Calculated properties

crystal, symmetry, system, functional, remark, result
Y3MoO6, "R-3, rhombohedral", "Ti_Y, 8.33% Ti doping", PBEsol, -, M_tot per cell 11 μ_B; maximum spin magnetic moment on a single atom 1.807 μ_B
HgFeC4N4S4, "I-4, tetragonal", "Se_S, 1 in every 8 substituted", HSE06, doubtful: it relaxed to a cell whose proportions differ from the given one's by over 8%, M_tot per cell 8 μ_B; maximum spin magnetic moment on a single atom 3.471 μ_B
ZnSiO3, Ibam, "Mn substituting for Zn, 1 in 8", PBEsol, -, M_tot per cell 5 μ_B; maximum spin magnetic moment on a single atom 4.072 μ_B
InGa6As7, "I-4m2, tetragonal", "In_As^0 (site 1 of 4), 28-atom simulation cell", TASK, "doubtful: the moment doesn't fit the electron count, so bands are partly filled on this k-mesh", M_tot per cell 0.715 μ_B; maximum spin magnetic moment on a single atom 0.074 μ_B
ZrV2Te6, -, "Bi_Te (next to 2 V and 1 Zr) in a sheet, 1 in every 18 substituted", r²SCAN, doubtful, M_tot per cell 10.2 μ_B
6H-ZnS, -, "Si_S (site 1 of 3), 1 in every 24 substituted", LDA, "doubtful: the moment doesn't fit the electron count, so bands are partly filled on this k-mesh", M_tot per cell 0.625 μ_B; maximum spin magnetic moment on a single atom 0.319 μ_B
cubic CaF2, -, "Te_Ca, 1 in every 8 substituted", r²SCAN+rVV10, -, M_tot per cell 2 μ_B; maximum spin magnetic moment on a single atom 0.647 μ_B
TlSnCl3, "R3c, rhombohedral", "In_Sn, 1 in every 6 substituted", LDA, "doubtful: the moment doesn't fit the electron count, so bands are partly filled on this k-mesh", M_tot per cell 0.556 μ_B; maximum spin magnetic moment on a single atom 0.258 μ_B